Computed values

[DFT (PBEsol)] GeSi7 (P3m1), Sn substituting for Ge, 1 in 4: ΔE_sub = 0.64 eV
[PET-MAD-S 1.6 (machine-learned potential)] Ti6CN5 (P-1), Se substituting for N (site 1 of 3), 1 in 10: ΔE_sub = 4.78 eV
[SevenNet-0+D3(BJ) (machine-learned potential)] tetragonal ClLaO, substitutional F impurity at the Cl site, substituted fraction x = 1/8: ΔE_sub = -1.11 eV
[PET-OMat-S (machine-learned potential)] Sc3In2N5 (R-3m), Si substituting for In, 1 in 6: ΔE_sub = -0.50 eV
[DFT-LDA] rock-salt CsCl (Fm-3m), K substituting for Cs, 1 in 16: ΔE_sub = 0.30 eV
[DFT-LDA] ordered Cd0.5Zn0.5Se0.5Te0.5 (R3m, rhombohedral), substitutional Ag impurity at the Zn site, substituted fraction x = 1/7: ΔE_sub = 0.92 eV
[r2SCAN meta-GGA] Al4Li5 (C2/m, monoclinic), substitutional Zn impurity at the Al site (next to 3 Al and 11 Li), substituted fraction x = 1/32: ΔE_sub = -0.10 eV
[r2SCAN meta-GGA] C2SiW (R3m, rhombohedral), substitutional Al impurity at the Si site, substituted fraction x = 1/7: ΔE_sub = -0.25 eV
[DFT (PBEsol)] ordered CaHf0.5Zr0.5S3 (R3, rhombohedral), substitutional Se impurity at the S site (site 2 of 2), substituted fraction x = 1/18 (remark: doubtful: it includes the strain energy of another functional's geometry): ΔE_sub = 0.40 eV
[DFT (PBE)] ordered Mg0.5Zn0.5O (R-3m, rhombohedral), substitutional N impurity at the O site, substituted fraction x = 1/14: ΔE_sub = 5.15 eV
[PET-OMAD-S (machine-learned potential)] AsGa3Sb2 (P3m1, trigonal), substitutional Te impurity at the Sb site (site 1 of 2), substituted fraction x = 1/8: ΔE_sub = -0.23 eV
[DFT (PBE)] Sc3Al2N5 (C2/m), C substituting for N (next to 4 Al and 2 Sc), 1 in 15 (remark: doubtful: it includes the strain energy of another functional's geometry): ΔE_sub = 4.18 eV
[r2SCAN meta-GGA] ordered Ge0.5Si0.5O2 (Cmmm, orthorhombic), substitutional N impurity at the O site (next to 2 Ge and 1 Si), substituted fraction x = 1/16: ΔE_sub = 4.47 eV
[PET-OMat-S (machine-learned potential)] ReRuTi2 (Fm-3m, cubic), substitutional W impurity at the Re site, substituted fraction x = 1/8: ΔE_sub = 1.17 eV
[SevenNet-l3i5 (machine-learned potential)] Mo3NbSe8 (Imm2, orthorhombic), substitutional Bi impurity at the Mo site (site 2 of 2), substituted fraction x = 1/6 (remark: doubtful: it includes the strain energy of another functional's geometry): ΔE_sub = 3.56 eV
[MACE-MPA-0 (machine-learned potential)] ordered Ge2.5Si0.5N4 (R-3m, rhombohedral), substitutional Al impurity at the Ge site (4-fold site), substituted fraction x = 1/10: ΔE_sub = -2.60 eV
[DFT (PBE)] ordered Hf0.5Zr0.5W2 (F-43m, cubic), substitutional Mo impurity at the Hf site, substituted fraction x = 1/4: ΔE_sub = 1.65 eV
[r2SCAN+rVV10] ordered Ga1.5Al0.5O3 (R3, rhombohedral), substitutional Zn impurity at the Ga site (site 1 of 3), substituted fraction x = 1/12: ΔE_sub = 3.25 eV
[SevenNet-0 (machine-learned potential)] PW (I4_1md, tetragonal), substitutional Se impurity at the P site, substituted fraction x = 1/18: ΔE_sub = 0.70 eV
[DFT (PBE)] Pt3Si4Ti (Pm, monoclinic), substitutional Zn impurity at the Si site (site 2 of 4), substituted fraction x = 1/16: ΔE_sub = 0.40 eV
[DFT (PBEsol)] S5SeZn6 (P3m1, trigonal), substitutional P impurity at the S site (site 5 of 5), substituted fraction x = 1/20: ΔE_sub = 2.33 eV
[SevenNet-l3i5 (machine-learned potential)] C2HfN3Zr4 (Cm, monoclinic), substitutional B impurity at the C site (next to 2 Hf and 4 Zr), substituted fraction x = 1/6: ΔE_sub = 0.78 eV
[PET-OMat-S (machine-learned potential)] LiNbO3-type LiO3Ta, substitutional Pd impurity at the Li site, substituted fraction x = 1/8: ΔE_sub = 5.19 eV
[DFT (PBE)] ordered Ti2In0.5Al0.5C (P-6m2, hexagonal), substitutional Zn impurity at the Al site, substituted fraction x = 1/4 (remark: doubtful: it includes the strain energy of another functional's geometry): ΔE_sub = 0.73 eV
[vdW-DF] GeSi5N8 (Pm), C substituting for N (site 7 of 8), 1 in 16 (remark: doubtful: it includes the strain energy of another functional's geometry): ΔE_sub = 3.21 eV
[DFT (PBE)] willemite-II Si3N4 (I-43d), In substituting for Si, 1 in 12: ΔE_sub = 4.72 eV
[r2SCAN meta-GGA] B4ReRu (P-6m2, hexagonal), substitutional Mn impurity at the Ru site, substituted fraction x = 1/4: ΔE_sub = 0.32 eV
[DFT (PBEsol)] cubic perovskite O3SrTi, substitutional Zr impurity at the Ti site, substituted fraction x = 1/7: ΔE_sub = -0.22 eV
[MS2] CrN3Sr3 (P6_3/m, hexagonal), substitutional In impurity at the Cr site, substituted fraction x = 1/4 (remark: doubtful: it includes the strain energy of another functional's geometry): ΔE_sub = 2.54 eV
[DFT (PBEsol)] ordered YTa0.5Nb0.5O4 (C2, monoclinic), substitutional P impurity at the O site (site 1 of 4), substituted fraction x = 1/16: ΔE_sub = 7.46 eV
[DFT (PBEsol)] Li2CuVS4 (P-42m), Mo substituting for V, 1 in 4: ΔE_sub = 1.70 eV
[r2SCAN meta-GGA] Al2C4Ta3Ti3 (P3m1, trigonal), substitutional Hf impurity at the Ti site (site 3 of 3), substituted fraction x = 1/12: ΔE_sub = 0.20 eV